First-principles data

Ge3 Ni5 Pt3 Si5 (Cm), Co_Ni center (next to 3 Ge, 3 Ni, 1 Pt and 3 Si), site fraction 1/10 by DFT-r2SCAN -> density of states within about 0.4 eV of the Fermi level 0.299 states/eV per atom